Calculated properties

HSE06 hybrid DFT gives interstitial Au in amorphous HfSiO4 (mean over sites) (remark: this method failed its lab check; a learned potential made the glass) an effective Hubbard correlation energy U of the defect in the +1 charge state of 2.77 eV and an effective Hubbard correlation energy U of the defect in the 0 charge state of -0.66 eV.